First-principles data

NaBaB5O9 in P21/c / DFT (r2SCAN) / enthalpy of formation: -2.7 eV per atom
Mg3In2Si3O12 in Pnma / DFT-PBEsol / enthalpy of formation: -2.6 eV per atom